| Formula | Symmetry | System | Theory | Remark | Result |
|---|---|---|---|---|---|
| Cu_4 cluster on α-cristobalite SiO₂(101) (4.9 Si-H/nm²) | - | adsorbed without reacting with the surface | HSE06+D3(BJ)//r2SCAN+rVV10 | the same calculation in r2SCAN+rVV10 missed its lab check; rests on an intact structure that is metastable against reacting with the surface | energy of the heaped or upright form less the flat-lying form 0.38 eV |
| InGaZnO4 | P2/m | Se on O's site, with its cations ordered, on the O site with 1 Ga + 3 In neighbours at a mean 2.15 Å, net spin 0 μB at charge +4 and 1 μB at charge +3 | DD-r2SCAN | it has rearranged away from the named sites; one charge is never the lowest (negative U); an unsure charge correction; from an extrapolated curve; such values missed their lab check | E_rel (q = +3, from the q = +4 geometry) 1.70 eV; SHR in charge state +3, from the geometry of charge state +4 68 |
| c-In₂O₃ | - | O-H pair (Oᵢ–Hᵢ), charge-state-specific ground-state geometry | HSE06 | not checked against measurements | ΔEf (q = -1, EF = E_VBM) at a hydrostatic volume change ΔV/V0 = -1.5% 195 meV; ΔEf (q = -1, EF = E_VBM) at a hydrostatic volume change ΔV/V0 = +1.5% -192 meV; strain-induced change in formation energy of the defect in charge state -1 with the Fermi level at the valence band maximum, most favourable orientation, (001) biaxial strain of -2% 246 meV; strain-induced change in formation energy of the defect in charge state -1 with the Fermi level at the valence band maximum, most favourable orientation, (001) biaxial strain of +2% -278 meV; formation energy at -1% strain under [110] uniaxial stress relative to the unstrained crystal, charge state -1, energetically most favourable orientation, Fermi level at the valence band maximum 6 meV; formation energy at +1% strain under [110] uniaxial stress relative to the unstrained crystal, charge state -1, energetically most favourable orientation, Fermi level at the valence band maximum -79 meV |
| elementary step CH₃C(CH)OH* + * → CH₂C(CH)OH* + H* on Ni(111) | - | - | r2SCAN+rVV10//rev-vdW-DF2 | the same calculation in rev-vdW-DF2 missed its lab check | ETS − EIS, with the adsorbed reactant as initial state 0.71 eV |
| gaseous GaH2(OH) | - | name: dihydrido(hydroxo)gallium | binary-encounter-Bethe (BEB) theory on Hartree-Fock orbitals with an ωB97M-V threshold | not checked against measurements | total EI cross section (12 eV) 0.0856 Å²; total EI cross section (15 eV) 0.611 Å²; total EI cross section (20 eV) 1.77 Å²; total EI cross section (30 eV) 3.45 Å²; total EI cross section (50 eV) 4.92 Å²; total EI cross section (70 eV) 5.35 Å² |
| decomposition of chemisorbed or physisorbed IrF₅ to surface-bound IrF₄ and F on Al/Ir-terminated IrAl(110) | - | - | optB88-vdW//rev-vdW-DF2 | the same calculation in rev-vdW-DF2 missed its lab check | ETS − EIS, with the adsorbed reactant as initial state 0.31 eV |
| elementary step CH₃N(CH₂)CHCN(CH₃)CH₃* + * → CH₃N(CH)CHCN(CH₃)CH₃* + H* on Co(0001) | - | - | RPBE//rev-vdW-DF2 | - | ETS − EIS, with the adsorbed reactant as initial state 0.59 eV |
| amorphous In-Ga-Zn-O (In:Ga:Zn = 3:2:1) | - | In atom (bonded to 5 O at 2.04 to 2.23 Å), defect-free, melt-quenched sample 2 | r²SCAN | such values missed their lab check, which had only other elements; a learned potential made the glass | C_Q(¹¹⁵In) -194 MHz; asymmetry ηQ of the quadrupole coupling tensor 0.30 |